Calculated properties

DFT-r2SCAN run on BaSr₂In (space group I4/mmm) finished: mass density = 3.740 g cm⁻³, average nearest-neighbor distance = 3.737 angstrom, lattice parameter along the a axis = 5.984 angstrom, unit-cell edge length c = 21.20 angstrom, In-site bond length averaged over the 8 nearest neighbours = 3.578 angstrom
HSE06+D3(BJ) run on As₂SSe₂ (space group R3̄m) finished: calculated Eg^dir = 0.679 eV